compound; case; method; remark; adsorption energy for molecular (undissociated) adsorption, negative if favourable [eV]
amorphous Ta2O5 with 4.7 OH per nm², carrying the product of O-H* + Ru(dmbd)(CO)3 → O-Ru(CO)3(dmbd·H)*; H2 adsorbed, 1.27 nm² cell; HSE06-D3(BJ)//r²SCAN+rVV10; "not checked against measurements; one patch of a glass that a learned potential made; the precursor's own reaction is doubtful; the slab has a lower form"; -0.14